First-principles data

MACE-MPA-0 (machine-learned potential) predicts that BaMn2Sb2 (I4/mmm, no. 139) (+1% [100] uniaxial strain) (remark: not the ground state) has a min. optical phonon freq. at Γ (imag. as negative) of 49.61 1/cm. r2SCAN meta-GGA gives Cs2TlTaSe4 (I-42m, no. 121) (remark: without LO-TO splitting) a highest phonon wavenumber at q = 0 (without LO–TO splitting) of 274 1/cm. r2SCAN meta-GGA predicts that ScNbO4 (scandium orthoniobate) (I4_1/amd, no. 141) has a volume per atom of 13.1 A^3/atom. AK13 gives NaAg3ZrSe4 (P-43m, no. 215) a computed band gap of 2.55 eV.